First-principles data

OH-functionalized amorphous SiO2 (4.1 groups/nm²), reaction O-SiH2Me* + H2O → O-SiHMe(OH)* + H2 (co-reactant's ligand exchange; following O-H* + SiH3Me → O-SiH2Me* + H2; the grafted Si is bonded to one O of the surface), lateral cell size 1.45 nm² by r²SCAN+rVV10 (remark: this method missed its lab check on barriers; one patch of a glass that a learned potential made) → transition-state energy above the adsorbed reactants 1.20 eV, transition state energy ETS referenced to the non-interacting reactants 0.51 eV, reverse barrier from the adsorbed products 1.84 eV
(2×1) Si(100) with one fluorine atom chemisorbed on each atom of the surface dimers, etch step (*Si)2CF2 → the surface without it + CF2(g) (CF2 leaving; once the site has reacted with 1 F2; C in place of the reacting Si atom), 1.18 nm² slab model by HSE06-D3(BJ)//r²SCAN+rVV10 (remark: r2SCAN+rVV10 missed its lab check on barriers; no saddle was found) → activation barrier 3.37 eV
otherwise clean AlSb(110) surface, reaction C2H5* + H* → C2H6(g) (recombinative desorption) at two bonded surface atoms (Al-C2H5 and Sb-H), lateral cell area of 1.61 nm² by HSE06-D3(BJ)//r²SCAN+rVV10 (remark: r2SCAN+rVV10 missed its lab check on barriers) → reaction barrier 1.21 eV, reverse barrier from the adsorbed products 1.58 eV
β-Si3N4(0001) with a mixed termination of 6.0 NH and 6.0 F per nm², etch step (*N)2(*NH)SiF + FNO(g) → (*N)2SiF2 + *NH(NO) (FNO breaking the Si-N back bond (to *NH)), 1.50 nm² slab model by HSE06-D3(BJ)//r²SCAN+rVV10 with a CCSD(T) cluster correction (remark: r2SCAN+rVV10 missed its lab check on barriers; a lower path may exist) → intrinsic activation barrier (referenced to the adsorbed reactants) 1.47 eV, transition state energy ETS referenced to the free reactants 1.20 eV, reverse barrier height 0.40 eV, overall activation energy (maximum energy increase from any state to any subsequent state) 1.47 eV
Ta(110) whose terrace holds 7.3 F atoms per nm², etch step *TaOF + *F → TaOF2(g) (the Ta is an adatom, and takes F from the terrace), A = 1.23 nm² per surface cell by rev-vdW-DF2//r²SCAN+rVV10 (remark: not checked against measurements; a higher saddle may lie on the way; its electronic state is in doubt) → activation energy Ea 0.83 eV, reverse barrier from the adsorbed products 0.61 eV
hydroxylated α-Al2O3(0001), with 15.3 bridging OH per nm², reaction O-H* + O-Al(NMe2)2* → (O)2Al(NMe2)* + HNMe2 (later ligand exchange; following O-H* + Al(NMe2)3 → O-Al(NMe2)2* + HNMe2; the grafted Al is bonded to one O and one OH of the surface), 1.37 nm² cell by HSE06-D3(BJ)//r²SCAN+rVV10 (remark: r2SCAN+rVV10 missed its lab check on barriers) → forward energy barrier from the beginning of the minimum-energy path 0.30 eV, reverse barrier from the adsorbed products 0.61 eV
In2O3(111) (bixbyite, Ia-3, clean surface), etch step (*Cl)2(*O)2(*OH)InCl → the surface without it + InCl3(g) (InCl3 leaving; once the site has reacted with 3 HCl), 1.78 nm² slab model by rev-vdW-DF2//r²SCAN+rVV10 (remark: not checked against measurements; a higher saddle may lie on the way; it's only for a move to another site; other bonds change too; the saddle covers only part of the step; the saddle may be that of another motion) → activation energy, Ea, relative to an intermediate 0.79 eV, reverse barrier from the adsorbed products 0.81 eV, overall activation barrier including desorption (largest uphill energy difference from any state to a later one) 2.34 eV
Ge(111):H, reaction Ga(CH3)3(g) + H* → Ga(CH3)2* + CH4(g) (exchange with a surface group; the two bonds swap partners) at a surface Ge atom, lateral cell area of 1.25 nm² by r²SCAN+rVV10 (remark: not checked against measurements) → transition-state energy relative to the adsorbed state 0.93 eV, relative energy of the transition state (zero = separated reactants) 0.52 eV, reverse barrier from the adsorbed products 1.80 eV, overall barrier height, largest energy difference between any state and a later, higher one, counting desorption 0.93 eV